Simulation summary

Q: What does r2SCAN give for Ni₃In₂Se₂ shandite (-0.75% biaxial strain in the (11-20) plane)?
A: The lowest optical-branch frequency at the BZ center (negative for an imaginary mode) is 78.22 cm⁻¹.

Task: estimate the HSE06+D3 result for HfPtS₄ (P3̄m1, no. 164).
Answer: lowest optical-branch frequency at the BZ center (negative for an imaginary mode) 21.60 cm⁻¹